| formula | space group | case | functional | remark | ionization potential [eV] |
|---|---|---|---|---|---|
| HfZrS2Se2 | - | atomically thin sheet | r²SCAN+D3(BJ)-ATM | - | 6.22 |
| RaCd2P2 | P-3m1 | (11-20) face, 11.0 Å film | DFT-r2SCAN | - | 3.84 |
| Bi2S3 | R-3c | (0001) surface, 12.4 Å film | DFT-PBEsol | - | 4.77 |
| MgS2 | R-3m | (11-20) face, 9.8 Å film | HSE06@PBE | - | 5.64 |
| Na3SbCo2O6 | C2/m | (010) face, 4.5 Å film | DFT-r2SCAN | doubtful: the run may have ended in a false, metastable or unconverged electronic or spin state | 3.72 |
| LaPTe | - | (010)-oriented slab, about 8 Å thick (on the ordered crystal's own axes) | DFT-PBEsol | - | 4.31 |
| PbRuTeO6 | P312 | (11-20) surface, 10.5 Å film | DFT-HSE06 | - | 6.26 |
| ZnSiSb2 | I-42d | (110) face, 8.5 Å film | r²SCAN+D4 | - | 4.81 |
| HoVO4 | I41/amd | (110) surface, 5.0 Å film | DFT-PBEsol | - | 6.54 |
| Cs2TeCl4Br2 | I4/mmm | (100) face, 11.3 Å film | DFT (LDA) | - | 6.49 |
| TeSe | P212121 | (001) surface, 5.6 Å film | AM05 | - | 4.51 |
| In4GaP3As2 | Imm2 | (100) face, 6.2 Å film | HSEsol | - | 5.60 |